Simulation summary

1. Zr3Al (Pm-3m), antisite disorder, long-range order parameter 0.00, where 1 is ordered and 0 random: DFT (PBEsol) (remark: a cell changed shape, which a film might not allow) shortest distance from Al to the nearest Al 2.75 Å, shortest distance from Al to the nearest Zr 2.74 Å, shortest distance from Zr to the nearest Zr 2.81 Å